Computed values

MnFeCo₃Pd₃ in #99 by PET-OMat-S (machine-learned potential) => E_form -0.04 eV per atom
Mg₂HgSeTe₂ in #156 by PBEsol => E_form -0.67 eV per atom
ordered Sn₀.₁₂₅Ge₀.₈₇₅ in #25 by rSCAN (remark: doubtful: it includes the strain energy of another functional's geometry) => E_form 0.04 eV per atom
Sr3P4 in Fdd2 by r2SCAN+rVV10 (remark: doubtful: it includes the strain energy of another functional's geometry) => E_form -1.15 eV per atom
Al₅P₂As₂Sb in #119 by PET-OMAD-S+D3(BJ) (machine-learned potential) => E_form -0.33 eV per atom
TiTa₃Co₈ in #156 by LDA => E_form -0.33 eV per atom
ordered Hf₀.₇₅Ti₀.₂₅B in #65 by r2SCAN (remark: doubtful: it includes the strain energy of another functional's geometry) => E_form -0.43 eV per atom
YGa₆ in #221 by r2SCAN => E_form 0.44 eV per atom